Calculated properties

crystal & case & functional & remark & shortest nonbonded distance from Cl of the adsorbed species to Si of the substrate surface [angstrom] & largest change in silicon-chlorine bond length on adsorption [angstrom] & largest change in silicon-hydrogen bond length on adsorption [angstrom] \\
\hline
SiH$_{3}$Cl/CoSi$_{2}$(111) adsorption system, bare substrate with Si-Co-Si trilayer termination & 0.91 intact molecules per nm² & r2SCAN+rVV10 & at best metastable, as a reacted form is lower in r2SCAN+rVV10 & 3.74 & 0.006 & 0.002 \\
SiH$_{2}$Cl$_{2}$ on clean Si$_{0.5}$Ge$_{0.5}$(100)-p(2×2) with buckled dimers & 0.82 intact molecules per nm² & r2SCAN+rVV10 & one random arrangement of the alloy; at best metastable, as a reacted form is lower in r2SCAN+rVV10 & 2.88 & 0.036 & -0.004 \\